According to PBE, an ultrathin sheet of Bi2TeSSe (remark: doubtful: the cell and its end members may not have kept one structure) has a ΔE_mix vs. isostructural 2D Bi2Te2Se and 2D Bi2S2Se of 30.65 meV atom⁻¹.